DFT results

NbW2MoSe8 [Pmm2] by rev-vdW-DF2 => lattice parameter a 3.342 Å, unit-cell edge length b 12.96 Å, unit-cell edge length c 5.788 Å, theoretical density 7.872 g/cm3, average nearest-neighbor distance ⟨d_NN⟩ 2.549 Å
HfVSiGe [Pmm2], (001) biaxial strain, ε_∥ = +3.6%, ε_⊥ = 0 by PET-MAD-S 1.6 (machine-learned potential) (remark: doubtful: it relaxed to a cell whose proportions differ from the given one's by over 8%) => energy relative to the unstrained structure 36.91 meV per atom, average of the two in-plane principal stresses (tension taken as positive) 9.580 GPa
ZrSi4C5 [P3m1] by PBEsol => formation energy -0.12 eV atom⁻¹
defect chalcopyrite HgGa2Se4, -1% (110) biaxial strain by PBE+D3(BJ) => average electron effective mass 0.11 m_e